Computed values

Q: What does ωB97M-V//ωB97X-D3(BJ) give for the gas-phase dissociation GaMe2(OH2) → GaMe2 + H2O (remark: not checked against measurements)?
A: The BDE at 0 K is 0.29 eV.

Q: What does r2SCAN give for an In atom (bonded to 6 O; 3.52 Å from the defect) at an O vacancy (charge 0; the missing O was bonded to 1 In and 2 Ga; nearest metals Ga at 1.7 Å, In at 2.0 Å, Ga at 2.1 Å, Ga at 3.0 Å and Zn at 3.3 Å) in amorphous InGaZnO₄ cooled from the melt at 270 K/ps (remark: such values missed their lab check, which had only other elements; a learned potential made the glass)?
A: The C_Q(¹¹⁵In) is 141 MHz and the EFG tensor asymmetry is 0.69.

Task: estimate the transition-state theory on ωB97M-V//r²SCAN+rVV10 result for the reaction Si-H* + HfBr4 → Si-HfBr3* + HBr (ligand exchange on a hydrogen-ended surface) on Si(100)-(2×1), with one H on each dimer atom (1.18 nm² cell) (remark: not checked against measurements; the products lie above the transition state).
Answer: log10 r (r in s⁻¹ per free site), from the gas phase at 1 Torr and 100 °C -15.7, log10 r (r in s⁻¹ per free site), from the gas phase at 1 Torr and 200 °C -12.1, log10 r (r in s⁻¹ per free site), from the gas phase at 1 Torr and 300 °C -9.7, log10 r (r in s⁻¹ per free site), from the gas phase at 1 Torr and 400 °C -8.0, log₁₀ of the first-order rate constant for reaction from the adsorbed state, in s⁻¹, at 100 °C -10.6 and log₁₀ of the first-order rate constant for reaction from the adsorbed state, in s⁻¹, at 200 °C -5.5

Task: estimate the HSE06 on r²SCAN+rVV10 geometries result for a vacuum-separated ZrO₂ (010) slab containing 6 cation layers and constructed from the monoclinic structure (space group P21/c) (F substituted for O at 2 F per O, 2 O replaced per 27 Å² on each face) (remark: this method missed its lab check; the k-mesh can miss a band edge).
Answer: ionization energy from the bulk VBM averaged over both surfaces 9.87 eV